| crystal | case | method | shortest bond from adsorbate Br to surface Ru [Å] |
|---|---|---|---|
| Br2 adsorbed on bare RuAl(110) | coverage 1.00 per nm², reacted: split into 2 × Br (on Ru), 1 Br-Br bond opened | RPBE | 2.59 |
| Br<sub>2</sub>/Ru(0001), clean surface | coverage 0.99 per nm², reacted: split into 2 × Br (on Ru), 1 Br-Br bond opened | rev-vdW-DF2 | 2.60 |